Simulation summary

monoclinic CoInSi (space group P2<sub>1</sub>/m) (+3% biaxial strain in the (010) plane) was studied in DFT (r2SCAN), where its longest distance from Si to its first shell of neighbours equals 2.527 Å and its strain normal to the (010) plane equals -2.858 %. tetragonal MgCdPb<sub>2</sub>P<sub>4</sub> (space group I-4) was studied in r2SCAN+rVV10, where its formation energy equals -0.08 eV/atom. CuIn (space group P63/mmc) (-1.5% uniaxial strain along [1-100]) was studied in MACE-MPA-0 (machine-learned potential) (remark: without LO-TO splitting), where its highest zone-center phonon equals 205 cm-1. trigonal SiP (space group P-3m1) (+2% biaxial strain in the (0001) plane, other dimensions held) was studied in r2SCAN+rVV10, where its energy relative to the unstrained cell equals 10.81 meV/atom and its mean in-plane stress, positive in tension equals 4.084 GPa. Mg2Cd4SeTe5 (space group P3m1) was studied in hybrid DFT (HSE06), where its volume equals 33.6 Å³/atom. In2Al3N4Sb (space group Cm) was studied in hybrid DFT (HSE06), where its theoretical band gap equals 0.00 eV. Within BEEF-vdW, monoclinic Ca<sub>2</sub>HfTaN<sub>4</sub> (space group P2/m) is found to have a volume of 12.7 Å³/atom. MgZnS2 (space group P-4m2) (+2% biaxial strain in the (001) plane, other dimensions held) was studied in DD-r2SCANH, where its theoretical smallest direct gap equals 4.274 eV.